Computed values

wurtzite ZnO (#186), C on the O site, q = +4, C relaxed off-site to a vacancy–interstitial-like geometry, no electron–phonon scattering, defect density 1e20 cm⁻³ | r2SCAN + T-matrix and Boltzmann transport (remark: this method missed its lab check on dopants that give free carriers; the defect's scattering is probably a little low; rough, as an atom is too loosely held to be harmonic) | average rate of phonon scattering by defects at 1.5 THz from bond-stiffness changes alone: 99 ns⁻¹ | average rate of phonon scattering by defects at 2 THz from bond-stiffness changes alone: 150 ns⁻¹ | average rate of phonon scattering by defects at 3 THz from bond-stiffness changes alone: 160 ns⁻¹ | average rate of phonon scattering by defects at 4 THz from bond-stiffness changes alone: 150 ns⁻¹